Within HSE06, a (110)-oriented MgScGa surface (F-43m, no. 216) (t_film = 9.0 Å) is found to have a calculated minimum vertical band gap of 0.467 eV. The (11-20) surface of Ga3Al2PSb4 (R3m) (8.5 Å film) was studied in HSE06, where its calculated VBM–CBM gap equals 1.36 eV. Within LDA, VRu3 (Cmcm, no. 63) is found to have a calculated VBM–CBM gap of 0.00 eV. Within r²SCAN+D3(BJ)-ATM, a (010)-oriented ScIn3S6 surface (P2_1/m, no. 11) (t_film = 5.7 Å) is found to have an electron affinity (EA) of 5.03 eV. Within r2SCAN, a neutral Au antisite on the Al site (5-fold site) in BaAuAl6 (P4/mmm, no. 123) (32-atom simulation cell) is found to have an average outward displacement of the defect's nearest neighbors of -0.069 Å and a largest host-atom relaxation distance of 0.097 Å. a (10-10)-oriented FeCoNi2 surface (P-3m1, no. 164) (t_film = 4.3 Å) was studied in r2SCAN, where its vacuum work function equals 4.92 eV. VPd2NiGe2 (P-4m2, no. 115) was studied in PBEsol, where its E_form equals -0.27 eV per atom. The (001) surface of LaRh4In6 (I-42m) (14.9 Å film) was studied in PBEsol, where its DOS near EF (about ±0.2 eV) equals 0.527 states/eV per atom.